DFT results

When the Co-S pair (Co on Cu's site and S on Cu's site) in Cu (space group Fm-3m) (108-site supercell, 4.39 Å apart, on lattice sites 4.37 Å apart, sharing 2 host neighbours) is calculated with r²SCAN, the change in the relaxation volume on pairing is -0.3 Å³, the largest displacement of a host atom is 0.04 Å, the Bader charge of Co is 0.20 e, the shortest Co-Cu distance is 2.52 Å, the displacement of Co off the lattice site is 0.00 Å and the Bader charge of S is -0.75 e.